Computed values

[r2SCAN meta-GGA] a-GaZnO (Ga:Zn = 5:1), Ga atom (with a share of the trapped electrons; neighbours O at 1.91, 1.92 and 1.98 Å; nearest metal Ga at 2.60 Å; 1.38 Å from the defect) at an O vacancy (charge 0; the missing O was bonded to 3 Ga; nearest metals Ga at 1.4 Å, Ga at 1.6 Å, Ga at 2.0 Å, Ga at 2.8 Å and Zn at 3.1 Å) (remark: a learned potential made the glass): gain of s electrons in the atom's sphere (relative to the same atom without the defect) = 0.13
[r2SCAN meta-GGA] a-GaZnO (Ga:Zn = 1:2), Ga atom (with a share of the trapped electrons; neighbours O at 1.86, 1.87 and 1.89 Å; nearest metal Ga at 2.62 Å; 1.69 Å from the defect) at an O vacancy (charge 0; the missing O was bonded to 3 Ga and 1 Zn; nearest metals Ga at 1.6 Å, Ga at 1.7 Å, Ga at 2.1 Å, Zn at 2.4 Å and Ga at 3.1 Å) (remark: a learned potential made the glass): gain of s electrons in the atom's sphere (relative to the same atom without the defect) = 0.06
[r2SCAN meta-GGA] amorphous Ga-Zn oxide (Ga:Zn = 1:5), Zn atom (with a share of the trapped electrons; neighbours O at 2.02, 2.03 and 2.24 Å; nearest metal Zn at 2.45 Å; 3.75 Å from the defect) at interstitial H (charge -1; as a hydroxyl; nearest metals Ga at 2.4 Å, Zn at 2.6 Å, Zn at 2.7 Å, Zn at 2.8 Å and Zn at 2.8 Å) (remark: a learned potential made the glass; metals trap two of the electrons, and in HSE06 such forms are almost never as stable as charge +1; includes a lasting rearrangement of the glass): gain of s electrons in the atom's sphere (relative to the same atom without the defect) = 0.09
[r2SCAN meta-GGA] amorphous In-Ga-Zn-O (In:Ga:Zn = 4:1:1), In atom (with a share of the trapped electrons; neighbours O at 2.14, 2.15, 2.19 and 2.23 Å; nearest metal In at 2.87 Å; 2.23 Å from the defect) at an O vacancy (charge 0; the missing O was bonded to 3 In and 1 Zn; nearest metals In at 1.9 Å, In at 2.2 Å, Zn at 2.5 Å, In at 2.6 Å and Ga at 3.2 Å) (remark: a learned potential made the glass): gain of s electrons in the atom's sphere (relative to the same atom without the defect) = 0.09
[r2SCAN meta-GGA] low-density amorphous InGaZnO4 (5.24 g/cm³), In atom (with a share of the trapped electrons; neighbours O at 2.10, 2.19, 2.34 and 2.63 Å; nearest metal Zn at 2.86 Å; 2.0 Å from the defect) at an O vacancy with one H 3.1 Å away (charge -1; as H on metal; the missing O was bonded to 1 In, 2 Ga and 1 Zn; the metals nearest to the vacant site are Zn at 1.6 Å, In at 2.0 Å, Ga at 2.3 Å, In at 3.2 Å and Ga at 3.4 Å) (remark: a learned potential made the glass; it may ionize in a larger cell; metals trap two of the electrons, and in HSE06 such forms are almost never as stable as charge +1): gain of s electrons in the atom's sphere (relative to the same atom without the defect) = 0.17
[r2SCAN meta-GGA] amorphous In-Ga-Zn-O (In:Ga:Zn = 1:1:4), In atom (with a share of the trapped electrons; neighbours O at 2.07, 2.12, 2.30 and 2.40 Å; nearest metal In at 2.75 Å; 2.91 Å from the defect) at interstitial H (charge -1; as a hydroxyl; nearest metals Zn at 2.5 Å, In at 2.6 Å, Zn at 2.9 Å, In at 2.9 Å and Zn at 3.4 Å) (remark: a learned potential made the glass; metals trap two of the electrons, and in HSE06 such forms are almost never as stable as charge +1; includes a lasting rearrangement of the glass): gain of s electrons in the atom's sphere (relative to the same atom without the defect) = 0.10
[r2SCAN meta-GGA] amorphous In-Ga-Zn-O (In:Ga:Zn = 2:1:3), In atom (with a share of the trapped electrons; neighbours O at 2.07 and 2.07 Å; nearest metal Zn at 2.67 Å; 3.11 Å from the defect) at interstitial H (charge -1; as a hydroxyl; nearest metals Ga at 2.3 Å, In at 2.7 Å, Zn at 2.7 Å, In at 2.9 Å and In at 3.0 Å) (remark: a learned potential made the glass; the structure isn't a minimum in HSE06; it may ionize in a larger cell; metals trap two of the electrons, and in HSE06 such forms are almost never as stable as charge +1): gain of s electrons in the atom's sphere (relative to the same atom without the defect) = 0.31
[r2SCAN meta-GGA] a-InGaO (In:Ga = 1:2), Ga atom (with a share of the trapped electrons; neighbours O at 1.89, 1.93 and 1.96 Å; nearest metal Ga at 2.63 Å; 1.49 Å from the defect) at an O vacancy (charge 0; the missing O was bonded to 3 Ga; nearest metals Ga at 1.5 Å, Ga at 1.5 Å, Ga at 2.4 Å, Ga at 3.0 Å and Ga at 3.0 Å) (remark: a learned potential made the glass): gain of s electrons in the atom's sphere (relative to the same atom without the defect) = 0.08